Calculated properties

N dangling bond (backed by two Si) with added H near the interface of SiO2 on Si3N4, in the amorphous Si3N4, 6.6 Å away from interface 2 | TASK (remark: one site in one model; one charge is only metastable; the glass itself may hold the carrier; a lower structure may be missing; the same calculation in HSE06 missed its lab check) | Et − Ev (+1/0), a-Si3N4: -0.38 eV